Computed values

[r²SCAN] Ba2CdGa7 [P-4m2]: permittivity at 633 nm (ε1) = -1.4, permittivity at 633 nm (ε2) = 26